{"compound": "SnTi2P", "space_group": "P63/mmc, No. 194", "method": "PET-OMat-S (machine-learned potential)", "shear modulus (Hill average) [GPa]": 49.97, "Young's modulus (Hill average) [GPa]": 129.3, "elastic constant C11 [GPa]": 139.8, "elastic constant C12 [GPa]": 75.90, "elastic constant C13 [GPa]": 85.29, "elastic constant C33 [GPa]": 178.2}